Calculated properties

AlYN₂ in P3m1, No. 156 by DFT-LDA → CBM effective mass 0.25 m₀
GaAlCdS₄ in I-4, No. 82 by GGA-PBEsol → CBM effective mass 0.23 m₀
ordered Sc₀.₅Al₀.₅N in P3m1, No. 156, biaxially strained by -1.5% in the (0001) plane by GGA-PBEsol (remark: doubtful) → CBM effective mass 0.81 m₀
antifluorite K2Se in Fm-3m by GGA-PBE → CBM effective mass 0.32 m₀